We ran DFT (r2SCAN) on an In atom (bonded to 6 O; 2.33 Å from the defect) at an O vacancy holding two H (charge +2; as one H on metal and a hydroxyl; the missing O was bonded to 1 In, 1 Ga and 2 Zn; nearest metals Ga at 1.8 Å, Zn at 2.1 Å, In at 2.3 Å, Zn at 2.5 Å and Zn at 3.3 Å) in non-crystalline InGaZnO₄ formed by cooling at 270 kelvin per picosecond (remark: such values missed their lab check, which had only other elements; a learned potential made the glass) and found that its nuclear quadrupole interaction constant C_Q(¹¹⁵In) is 191 MHz and its quadrupolar asymmetry parameter ηQ is 0.21.